Calculated properties

We ran r²SCAN on interstitial O near the interface of HfO2/SiO2 on Si(110) (0.7 Å into the amorphous SiO2 from interface 1, the upper (110) face of Si against SiO2, bonded to 2 Si at charge 0, bonded to 2 Si at charge -2) (remark: one site in one model; shallow levels aren't counted; the defect moves or rebonds away from this site) and found that its stable defect charge state q from VBM to CBM of Si is 0.00 e.
We ran r²SCAN on an interstitial O atom near the interface of a SiO2 layer on Si(111) (0.5 Å into the Si from interface 2, bonded to 2 Si at charge 0) (remark: one site in one model; shallow levels aren't counted) and found that its stable defect charge state q from VBM to CBM of Si is 0.00 e.